First-principles data

r²SCAN+rVV10 predicts that a single Fe adatom on the Pt(111) surface has a distance to the nearest Pt atom (at the easiest hop's saddle) of 2.33 Å, a height above the clean surface's outermost atom (at the easiest hop's saddle) of 1.72 Å, a Bader charge (at the easiest hop's saddle) of 0.82 e and a magnitude of its Hirshfeld spin moment (at the easiest hop's saddle) of 3.68 μB.